Simulation summary

HSE06 gives HgK2O2 [No. 139] a calculated band-gap energy of 3.42 eV.

HSE06 gives C12H12CdI2N2 [No. 15] a calculated band-gap energy of 3.23 eV.